Simulation summary

Task: estimate the r²SCAN+rVV10 result for a neutral Ti self-interstitial in HfTiAsP [P6_3mc, #186] (32-atom cell).
Answer: density of states within about 0.4 eV of the Fermi level 0.379 states/eV per atom